Simulation summary

## ordered Sr₀.₅Ca₀.₅As₂ (space group C2/m)
PBEsol results
lowest Γ-point phonon frequency excluding acoustic modes (imaginary reported as negative): 55.24 1/cm

## ordered Sn₀.₅Ge₀.₅Se₀.₅Te₀.₅ (space group R3m)
MACE-MPA-0 (machine-learned potential) results
lowest Γ-point phonon frequency excluding acoustic modes (imaginary reported as negative): 58.63 1/cm